Calculated properties

Compound, Space group, Functional, Result
CaCo2Mn4O12, "P1, No. 1", r²SCAN+U+rVV10, elastic stiffness C45 0.4 GPa; elastic stiffness C46 4.4 GPa; elastic stiffness C56 -0.3 GPa
YMg30CoO32, P4/mmm, r²SCAN+U, electron effective mass 0.37 m₀
Sr2AgSi, "R3m, No. 160", r²SCAN+rVV10, R(450 nm) 42 %; R(550 nm) 41 %; R(633 nm) 37 %; R(650 nm) 37 %
Y2(CN2)NCl, "Cmmm, No. 65", DFT-r2SCAN, energy above the convex hull 0.0 meV atom⁻¹; crystal binding energy relative to isolated atoms 6.08 eV per atom; crystal density 4.05 g/cm^3
C6H10N6O4, "P-1, No. 2", r²SCAN+rVV10, C 2p orbital occupancy per atom 2.0; DOS-weighted average of E − E_VBM over occupied C 2p states -5.94 eV; H 1s orbital occupancy per atom 0.5; DOS-weighted average of E − E_VBM over occupied H 1s states -7.07 eV; O 2p orbital occupancy per atom 4.7; DOS-weighted average of E − E_VBM over occupied O 2p states -3.41 eV
Sc2NiPt2Cu, Ibam, DFT-r2SCAN, Sc 3d orbital occupancy per atom 1.8; band center ε_3d − EF of occupied Sc states -2.50 eV; Ni 3d orbital occupancy per atom 8.9; band center ε_3d − EF of occupied Ni states -1.29 eV; Pt 5d orbital occupancy per atom 9.1; band center ε_5d − EF of occupied Pt states -3.76 eV
GdC6N9, "Cmcm, No. 63", DFT-r2SCAN, closest C–N contact distance 1.17 angstrom; closest Gd–N contact distance 2.44 angstrom
Ba5Ga5As, "P-6m2, No. 187", DFT-r2SCAN, formation energy -0.68 eV per atom